We ran PET-OMat-S (machine-learned potential) on La$_2$Zn$_3$Al$_6$ [P-62m, no. 189] and found that its Voigt–Reuss–Hill shear modulus is 48.95 GPa, its VRH-averaged elastic modulus E is 119.2 GPa, its elastic constant C$_{11}$ is 142.3 GPa, its elastic constant C$_{12}$ is 34.80 GPa, its elastic constant C$_{13}$ is 39.30 GPa and its elastic constant C$_{33}$ is 121.4 GPa.
We ran r2SCAN meta-GGA on V$_4$Mo$_2$MnFe [Pmm2, no. 25] and found that its Voigt–Reuss–Hill shear modulus is 102.9 GPa, its VRH-averaged elastic modulus E is 270.5 GPa, its E$_{mix}$ (ref. V$_2$MoMn and V$_2$MoFe, both Pmma) is 25.53 meV/atom, its Poisson's ratio (Hill) is 0.314, its v$_L$ (polycrystal) is 6.848 km/s and its transverse elastic wave velocity in the polycrystal is 3.564 km/s.
We ran PET-OMAD-S (machine-learned potential) on Sc3SiN [P4/mbm] and found that its Voigt–Reuss–Hill shear modulus is 69.57 GPa, its VRH-averaged elastic modulus E is 174.6 GPa, its elastic constant C$_{11}$ is 220.8 GPa, its elastic constant C$_{12}$ is 70.45 GPa, its elastic constant C$_{13}$ is 69.85 GPa and its elastic constant C$_{33}$ is 208.1 GPa.
We ran DFT (PBEsol) on ordered Cd$_{0.4}$Hg$_{0.6}$S$_{0.4}$Te$_{0.6}$ [R3m, no. 160] and found that its Voigt–Reuss–Hill shear modulus is 14.34 GPa, its VRH-averaged elastic modulus E is 39.00 GPa, its elastic constant C$_{11}$ is 69.38 GPa, its elastic constant C$_{12}$ is 35.92 GPa, its elastic constant C$_{13}$ is 32.55 GPa and its elastic constant C$_{33}$ is 77.61 GPa.
We ran PET-OMat-S (machine-learned potential) on ordered MgIn$_{0.8}$Al$_{0.2}$ [P4/mmm, no. 123] and found that its Voigt–Reuss–Hill shear modulus is 11.02 GPa, its VRH-averaged elastic modulus E is 30.27 GPa, its elastic constant C$_{11}$ is 57.64 GPa, its elastic constant C$_{12}$ is 30.16 GPa, its elastic constant C$_{13}$ is 29.78 GPa and its elastic constant C$_{33}$ is 61.90 GPa.
We ran DFT (PBEsol) on KMg$_2$Cd$_2$As$_3$ [R-3m, no. 166] and found that its Voigt–Reuss–Hill shear modulus is 24.37 GPa, its VRH-averaged elastic modulus E is 60.22 GPa, its elastic constant C$_{11}$ is 89.69 GPa, its elastic constant C$_{12}$ is 33.38 GPa, its elastic constant C$_{13}$ is 14.81 GPa and its elastic constant C$_{33}$ is 53.63 GPa.
We ran PET-OMAD-S (machine-learned potential) on ordered BaS$_{0.8}$Te$_{0.2}$ [I4/m, no. 87] and found that its Voigt–Reuss–Hill shear modulus is 22.66 GPa, its VRH-averaged elastic modulus E is 57.35 GPa, its elastic constant C$_{11}$ is 86.10 GPa, its elastic constant C$_{12}$ is 23.62 GPa, its elastic constant C$_{13}$ is 13.72 GPa and its elastic constant C$_{33}$ is 92.31 GPa.
We ran r2SCAN meta-GGA on Cs2AlHF4 [P4/mmm] and found that its Voigt–Reuss–Hill shear modulus is 15.99 GPa, its VRH-averaged elastic modulus E is 40.02 GPa, its elastic constant C$_{11}$ is 51.45 GPa, its elastic constant C$_{12}$ is 5.67 GPa, its elastic constant C$_{13}$ is 18.42 GPa and its elastic constant C$_{33}$ is 56.59 GPa.
When Ba$_3$Mg$_3$CuAu$_2$ [P-62m, no. 189] is calculated with PET-OMAD-S (machine-learned potential), the Voigt–Reuss–Hill shear modulus is 7.93 GPa, the VRH-averaged elastic modulus E is 21.94 GPa, the elastic constant C$_{11}$ is 33.22 GPa, the elastic constant C$_{12}$ is 26.90 GPa, the elastic constant C$_{13}$ is 31.29 GPa and the elastic constant C$_{33}$ is 49.31 GPa.
We ran PET-MAD-S 1.6 (machine-learned potential) on Zr$_4$ZnSb [P4/mcc, no. 124] and found that its Voigt–Reuss–Hill shear modulus is 49.97 GPa, its VRH-averaged elastic modulus E is 128.3 GPa, its elastic constant C$_{11}$ is 144.2 GPa, its elastic constant C$_{12}$ is 70.82 GPa, its elastic constant C$_{13}$ is 73.86 GPa and its elastic constant C$_{33}$ is 166.1 GPa.
When Fe$_3$Al [Immm, no. 71] is calculated with EAM (force field), the Voigt–Reuss–Hill shear modulus is 72.83 GPa, the VRH-averaged elastic modulus E is 187.3 GPa, the elastic constant C$_{11}$ is 216.0 GPa, the elastic constant C$_{12}$ is 110.5 GPa, the elastic constant C$_{44}$ is 90.42 GPa and the Poisson's ratio (Hill) is 0.286. In experiments on Fe3Al (Fm-3m), the Young's modulus is 140 GPa.
We ran PET-OMat-S+D3(BJ) (machine-learned potential) on In3Ga3STe5 [Cm] and found that its Voigt–Reuss–Hill shear modulus is 13.26 GPa, its VRH-averaged elastic modulus E is 33.25 GPa and its Poisson's ratio (Hill) is 0.254.